* TlSnF6 (#148): r2SCAN RMS Fermi velocity v_F,rms 1.19 10⁵ m/s, ω_p,a 0.31 eV, b-axis plasma energy ħω_p 0.31 eV, unscreened plasma frequency along c 0.37 eV
* Al2Sn2O7 (#227): r2SCAN magnetic moment per atom 0.0 μB/atom